First-principles data

BLYP gives Al6AsN4P (#8) (remark: doubtful: it includes the strain energy of another functional's geometry) an energy of mixing from Al3PN2 and Al3AsN2 in the Cmc21 structure of 1.841 meV/atom.